With LAK on r²SCAN geometries, we obtain for a Zn atom (bonded to 3 O and 1 H; to 5 O without the defect; 1.77 Å from the defect) at an O vacancy holding one H (charge -1; as H on metal; the missing O was bonded to 1 In, 1 Ga and 2 Zn; nearest metals Zn at 1.9 Å, Zn at 2.1 Å, In at 2.7 Å, Ga at 2.7 Å and Zn at 3.1 Å) in InGaZnO$_{4}$ in the amorphous state (remark: such values missed their lab check; a learned potential made the glass; metals trap two of the electrons, and in HSE06 such forms are almost never as stable as charge +1) a nuclear quadrupole coupling constant C_Q of ⁶⁷Zn of -31.2 MHz.